DFT-r2SCAN gives monoclinic Sc3AuSi3 in C2/m, monoclinic an average imaginary part of the interband relative permittivity (800–2500 nm) of 33.

DFT-r2SCAN gives orthorhombic CeMn2Al10 in Cmcm, orthorhombic a magnetic moment per atom of 0.0 μB per atom.

DFT-r2SCAN gives cubic CoIrZnGe in F-43m, cubic a ΔE_f of -0.1 eV atom⁻¹.

DFT-r2SCAN predicts that orthorhombic La5NiZn2 in Pbam, orthorhombic has a computed band gap of 0.0 eV.

DFT-r2SCAN gives triclinic Na2Ba2UO2S4 in P-1, triclinic a bulk-to-shear modulus ratio of 1.94, a longitudinal sound velocity of 3.96 km s⁻¹, a S-wave velocity V_S of 2.19 km s⁻¹, an average speed of sound of 2.44 km s⁻¹, a T_Debye of 254 K and a minimum phonon thermal conductivity of 0.57 W m-1 K-1.

DFT-r2SCAN gives hexagonal Hf2V3Ru in P63/mmc, hexagonal a first-neighbor distance r(V–Ru) of 2.56 Å and a first-neighbor distance r(Hf–V) of 2.94 Å.

DFT-r2SCAN predicts that TaSbO4 in Pna21 has an n-type DOS effective mass of 2.1 m0, a N_c at 300 K of 7.4e+19 per cm³, a spacing of the two lowest CBs of 0.00 eV, a hole eff. mass of 3.0 m0, a hole DOS mass m_dh of 6.0 m0 and an effective DOS N_v (T = 300 K) of 3.7e+20 per cm³.

DFT-r2SCAN predicts that tetragonal BaAg4Au8 in I4/mmm, tetragonal has an absorption cross section per unit volume of a small sphere in water from 400 to 700 nm of 29 μm²/μm³ and an absorption cross section per unit volume of a small sphere in water from 700 to 1350 nm of 3.8 μm²/μm³.

DFT-r2SCAN gives SrIn6Ga2 in P4/mmm a ΔE_f of -0.2 eV atom⁻¹.

DFT-r2SCAN gives monoclinic Sr2YNpO6 in P21/c, monoclinic an electron mass parallel to the b-axis of 24 m0 and an electron effective mass along a direction 2° from [001] of 27 m0.

DFT-r2SCAN predicts that tetragonal Ru2HfAl in P4/mmm, tetragonal has a ΔE_f of -0.8 eV atom⁻¹.

r²SCAN+rVV10 gives triclinic C7H12Cl2O in P-1, triclinic an average electron effective mass of 6.20 m0.

DFT-r2SCAN gives tetragonal WRu4Al3 in I4/mmm, tetragonal a 5d orbital population per W atom (occupied states) of 4.5, an occupied W 5d band center relative to the Fermi level of -3.74 eV, a 4d orbital population per Ru atom (occupied states) of 7.5, an occupied Ru 4d band center relative to the Fermi level of -2.57 eV, a 3p orbital population per Al atom (occupied states) of 2.1 and an occupied Al 3p band center relative to the Fermi level of -3.81 eV.

DFT-HSE06 gives tetragonal K3Sr2Cl7 in I4/mmm, tetragonal a computed band gap of 5.7 eV.

DFT-r2SCAN predicts that monoclinic Y3Mg7 in C2/m, monoclinic has an orbital-resolved DOS at E_F for Y 4d (eV⁻¹ per Y atom) of 1.46.

DFT-r2SCAN gives tetragonal MnNi5 in P4/mmm, tetragonal a minimum Ni–Ni interatomic distance of 2.45 Å and a minimum Mn–Mn interatomic distance of 2.50 Å.

DFT-HSE06 gives AgGaCl5 in C2/c a largest sphere-integrated Ag moment magnitude of 0.38 μ_B.

DFT-r2SCAN predicts that monoclinic Zr3AgGa3 in C2/m, monoclinic has an ω_p of 2.48 eV, a √⟨v_F²⟩ of 2.90 ×10⁵ m/s, a λ × ρ_0 of 26.5 ×10⁻¹⁶ Ω m², an ω_p,min of 2.08 eV, a ħω_p (max) of 2.73 eV and a ρ_0λ along the best axis of 23.2 ×10⁻¹⁶ Ω m².

r²SCAN+rVV10 shifted to the HSE06 gap predicts that monoclinic C8H8Br2O2 in P21/c, monoclinic has a refractive index n (λ → ∞) of 1.79, an optical dielectric constant of 3.19, a 589 nm refractive index of 1.83, a long-wavelength Δn of 0.148, a birefringence at a wavelength of 589 nm of 0.166 and an Abbe number of 21.

DFT-r2SCAN predicts that Ti3Ni2Ir2 in C2/m has an average imaginary part of the interband relative permittivity (800–2500 nm) of 45.

r²SCAN+rVV10 shifted to the HSE06 gap gives triclinic SbOF3 in P-1, triclinic a refractive index n (λ → ∞) of 1.53, an optical dielectric constant of 2.35, a 589 nm refractive index of 1.55, a long-wavelength Δn of 0.036, a birefringence at a wavelength of 589 nm of 0.039 and an Abbe number of 49.

DFT-r2SCAN predicts that monoclinic CuCd(SeO3)2 in P21/c, monoclinic has an electron mass parallel to the b-axis of 25 m0.

DFT-r2SCAN gives rhombohedral SrMg2Zn2Si2 in R-3m, rhombohedral an ω_p of 4.94 eV, a √⟨v_F²⟩ of 8.91 ×10⁵ m/s, a λ × ρ_0 of 18.8 ×10⁻¹⁶ Ω m², an ω_p,min of 2.29 eV, a ħω_p (max) of 5.83 eV and a ρ_0λ along the best axis of 13.7 ×10⁻¹⁶ Ω m².

DFT-r2SCAN gives rhombohedral Y3FeNi8 in R-3m, rhombohedral a minimum Ni–Ni interatomic distance of 2.45 Å, a first-neighbor distance r(Fe–Ni) of 2.47 Å and a first-neighbor distance r(Y–Ni) of 2.83 Å.

DFT-HSE06 gives triclinic C5H22B11NSn in P-1, triclinic a computed band gap of 4.5 eV.

DFT-r2SCAN gives cubic Nb6RhPt in Pm-3, cubic a reflectivity at 450 nm of 66 %, a reflectivity at 550 nm of 67 %, a reflectivity at 633 nm of 65 % and a reflectivity at 650 nm of 66 %.

DFT-r2SCAN predicts that rhombohedral CaFe12B6 in R-3m, rhombohedral has an atomic volume of 11 Å³/atom.

r²SCAN+rVV10 gives rhombohedral Sr12P6O in R-3, rhombohedral a first-neighbor distance r(Sr–O) of 2.67 Å and a first-neighbor distance r(Sr–P) of 2.98 Å.

r²SCAN+U predicts that orthorhombic NH4Cu(HSeO3)2Cl in Pnma, orthorhombic has a 4p orbital population per Se atom (occupied states) of 2.1, a Se 4p-band center vs. VBM (occupied states) of -4.99 eV, a 3p orbital population per Cl atom (occupied states) of 5.7, a Cl 3p-band center vs. VBM (occupied states) of -0.49 eV, a 2p orbital population per O atom (occupied states) of 4.9 and an O 2p-band center vs. VBM (occupied states) of -3.25 eV.

r²SCAN+rVV10 predicts that trigonal SrErInBr6 in P-31c, trigonal has a ΔE_f of -1.9 eV atom⁻¹.

DFT-r2SCAN predicts that PbHg2UO6 in R-3 has a computed band gap of 1.5 eV.

DFT-r2SCAN predicts that tetragonal MgTi5Co4 in P4/mmm, tetragonal has an average Bader charge of Mg of 1.26 e, an average Bader charge of Ti of 0.88 e and an average Bader charge of Co of -1.41 e.